Simulation summary

PdTa in P4/mmm, tetragonal, (110)-oriented surface, thickness t = 11.8 Å | DFT (PBEsol) | N(E) within ~0.2 eV of E_F 0.891 states/eV per atom
In6Pt4Ba in P-6m2, hexagonal, Al on the In site (12-fold site), 1 of 18 replaced | PET-MAD-S 1.6 (machine-learned potential) | energy of substitution -0.2 eV
Ga4BP4Sb, (11-20) film, ≈8-Å-thick layer with the outermost P substituted by N, indices in the ordered crystal's lattice basis | DFT (PBEsol) | ionization potential (IP) 4.7 eV
CdSbI in P2_1/m, monoclinic | TASK | calculated direct gap E_g,dir 0.693 eV
AlGaB2P4 in Cm, monoclinic, (010)-oriented surface, thickness t = 3.5 Å | hybrid DFT (HSE06) | ionization potential (IP) 6.2 eV
Cd5S4Se in I-4, tetragonal | DFT (PBEsol) | calculated bandgap energy 0.9 eV
In2TeSe, neutral Te-on-Se antisite in a sheet, 36-atom cell | hybrid DFT (HSE06) | calculated maximum gap around the Fermi energy 2.022 eV | calculated occupied-unoccupied gap 2.022 eV
Pt3Si in C2/m, (110) surface, 4.5 Å film | hybrid DFT (HSE06) | calculated bandgap energy 0.0 eV
B1 cadmium(II) oxide | DFT (r2SCAN) (remark: doubtful: the average over energy may be far from the value at the Fermi level itself, and can even change the other way) | N(E) within ~0.4 eV of E_F 0.237 states/eV per atom
CoTeS in P3m1, trigonal, sheet, 2-layer stack | r²SCAN+rVV10 | N(E) within ~0.2 eV of E_F 0.466 states/eV per atom
Au5Pd4 in Immm, orthorhombic | DFT (PBEsol) | N(E) within ~0.2 eV of E_F 0.598 states/eV per atom | G_VRH 46.68 GPa | E_VRH 129.4 GPa | isotropic Poisson ratio (VRH) 0.386 | polycrystalline longitudinal elastic wave velocity v_l 3.910 km/s | polycrystalline transverse sound velocity 1.687 km/s
V2PtSi2 in P4/mbm, Hf substituting for V, 1 in 12 | DFT (r2SCAN) (remark: doubtful: it includes the strain energy of another functional's geometry) | energy of substitution -0.8 eV
Ti3ZrN4H4 in I4mm, tetragonal | DFT (r2SCAN) | crystallographic density D_x 4.044 g/cm3 | ⟨d_NN⟩ 2.083 angstrom | unit-cell edge length a 5.026 angstrom | unit cell dimension c 9.587 angstrom | average distance from Zr to its 8 nearest neighbors 2.187 angstrom | average distance from Ti to its 8 nearest neighbors 2.144 angstrom
AgAlO2 in I-42d, (110) surface, 5.2 Å film | DFT (r2SCAN) | ionization potential (IP) 6.0 eV
SnFeRuZr in F-43m, cubic | MACE-MPA-0 (machine-learned potential) | polycrystalline longitudinal elastic wave velocity v_l 5.599 km/s | polycrystalline transverse sound velocity 3.030 km/s | Debye characteristic temperature from elastic data 397.7 K
Sn2S3Te in Pmc2_1, orthorhombic, sheet, thickness 1 layer | TM (remark: doubtful: it includes the strain energy of another functional's geometry) | heat of formation -0.4 eV per atom
HgNaKTe2 in I-4m2, tetragonal | DD-RSH-CAM | calculated maximum gap around the Fermi energy 1.206 eV | calculated occupied-unoccupied gap 1.206 eV
Au2SrBa3O in Immm, orthorhombic | MACE-MPA-0 (machine-learned potential) | Debye characteristic temperature from elastic data 164.2 K
hafnon (hafnium orthosilicate), (110)-oriented surface, thickness t = 4.6 Å | vdW-DF-C09 | ionization potential (IP) 7.8 eV
SnTi4C2P in P-6m2, hexagonal, (11-20)-oriented surface, thickness t = 6.3 Å | DFT (r2SCAN) | E_surf 2.3 J m-2
Ga3In5Sb8 in P1, triclinic, Ge on the Ga site (site 3 of 3), 1 of 6 replaced | DFT-LDA (remark: doubtful: it includes the strain energy of another functional's geometry) | energy of substitution 0.8 eV
CuAg2 in P4/nmm, tetragonal, (101)-oriented surface, thickness t = 8.2 Å | WC | calculated bandgap energy 0.0 eV
Cu3BaO4 in Cmmm, orthorhombic, Co on the Cu site (site 2 of 2), 1 of 12 replaced | DFT (r2SCAN) | energy of substitution -0.5 eV
InZn2Y2 in P4/mbm, tetragonal, neutral antisite Zn on the In sublattice, 30-atom host supercell | DFT (r2SCAN) | mean outward displacement of first-shell atoms from the defect site -0.070 angstrom | maximum atomic displacement in the host lattice 0.073 angstrom